Calculations on Ag2CdPbSe2Te2 [Fmm2] with DFT (PBEsol) yield a min. optical phonon freq. at Γ (imag. as negative) of 29.24 cm^-1.
Calculations on Zn2Pd3Hf [P4/mmm] with optB86b-vdW+SOC yield a mean density of states in a window of roughly ±0.4 eV centred on E_F of 0.453 states/eV per atom.